Crystal & Case & Theory & Remark & Grafting density that minimizes the energy per molecule (candidates 2.25 and 3.38) [molecules/nm²] \\
\hline
bare monoclinic ZrO2(-111) & ordered monolayer of the thiol C6HF5S (R-SH → RS* + H*, R = pentafluorophenyl, H* on a surface anion) & rev-vdW-DF2 & this kind of calculation missed its lab check & 2.25 \\